crystal & system & method & remark & result \\
\hline
ZnO (P63mc) with Br on 1.39% of the O sites (5.9×10²⁰ cm⁻³) & periodic array of neutral dopants, at the undoped r2SCAN lattice, no spin-orbit coupling & TASK on r2SCAN geometries & not checked against measurements & Fermi velocity relative to that of the undoped band, corrected for supercell zone folding 1; spectral weight retained by the unfolded band at EF 98 %; Br-projected weight of the band at EF 0.6 %; projection of the pristine host band onto the atom the dopant replaces, at the Fermi surface 0.7 % \\
GaSb (F-43m) with Se on 3.12% of the Sb sites (5.5×10²⁰ cm⁻³) & periodic array of neutral dopants, at the undoped r2SCAN+rVV10 lattice, no spin-orbit coupling & DFT (r2SCAN) & not checked against measurements; the mass is rough, as the band is strongly mixed & Fermi velocity relative to that of the undoped band, corrected for supercell zone folding 0.88 \\
anatase TiO2 (I41/amd) with Ta on 3.12% of the Ti sites (9.1×10²⁰ cm⁻³) & periodic array of neutral dopants, at the undoped r2SCAN lattice, no spin-orbit coupling & TASK on r2SCAN geometries & not checked against measurements & Fermi velocity relative to that of the undoped band, corrected for supercell zone folding 1; spectral weight retained by the unfolded band at EF 99 %; Ta-projected weight of the band at EF 0.9 %; projection of the pristine host band onto the atom the dopant replaces, at the Fermi surface 3.0 % \\
BP:Si (F-43m, [Si] = 1.3×10²¹ cm⁻³, 3.12% of the B sublattice) & periodic charge-neutral doping, pristine r2SCAN lattice constants, SOC not included & HSE06 on r2SCAN geometries & not checked against measurements & Fermi velocity relative to that of the undoped band, corrected for supercell zone folding 0.99; spectral weight retained by the unfolded band at EF 95 %; Si-projected weight of the band at EF 4.0 %; projection of the pristine host band onto the atom the dopant replaces, at the Fermi surface 1.2 % \\
H-substituted cubic SrTiO₃ (Pm-3m) ([H] = 2.1×10²¹ cm⁻³, 4.17% of O sites) & periodic charge-neutral doping, pristine r2SCAN lattice constants, SOC not included & HSE06 on r2SCAN geometries & not checked against measurements & Fermi velocity relative to that of the undoped band, corrected for supercell zone folding 0.83; spectral weight retained by the unfolded band at EF 96 %; H-projected weight of the band at EF 0.0 %; projection of the pristine host band onto the atom the dopant replaces, at the Fermi surface 0.1 % \\
ZnO (P63mc) with As on 2.78% of the Zn sites (1.2×10²¹ cm⁻³) & periodic array of neutral dopants, at the undoped r2SCAN lattice, site symmetry m, no spin-orbit coupling & LAK on r2SCAN geometries & not checked against measurements; another form is close in energy, and other methods may prefer it & Fermi velocity relative to that of the undoped band, corrected for supercell zone folding 0.92; spectral weight retained by the unfolded band at EF 90 %; As-projected weight of the band at EF 2.3 %; projection of the pristine host band onto the atom the dopant replaces, at the Fermi surface 1.2 % \\
Si-doped 2H-MoS₂ (P63/mmc) with 2.08% of S sites substituted (7.7×10²⁰ cm⁻³) & layered bulk, neutral dopants in a periodic supercell, undoped r2SCAN+rVV10 lattice parameters, without SOC & TASK on r2SCAN+rVV10 geometries & not checked against measurements & valence-band velocity renormalisation factor relative to the pristine band, unfolded, at one hole per dopant 0.75; retained unfolding weight (valence band, at the level for 1 hole per dopant) 66 %; Si share of the valence band at the Fermi level for one hole per dopant 3.6 %; share of the band on the replaced atom before doping, valence band, at the level that one hole per dopant would reach 0.7 % \\
heavily doped InAs (F-43m) with 3.12% substitution of In by Hf ([Hf] = 5.6×10²⁰ cm⁻³) & periodically arranged neutral impurities, cell dimensions from r2SCAN+rVV10 for the undoped crystal, no spin-orbit interaction & DFT (r2SCAN) & not checked against measurements; dopant states pin the Fermi level, so the carrier count is an estimate & band velocity relative to the undoped band's (corrected for the array's band folding, conduction band, at the level that 0.5 electrons per dopant would reach) 0.79; spectral weight kept by the unfolded band (conduction band, at the level that 0.5 electrons per dopant would reach) 79 %; share of the band on Hf (conduction band, at the level that 0.5 electrons per dopant would reach) 5.8 %; share of the band on the replaced atom before doping (conduction band, at the level that 0.5 electrons per dopant would reach) 1.9 % \\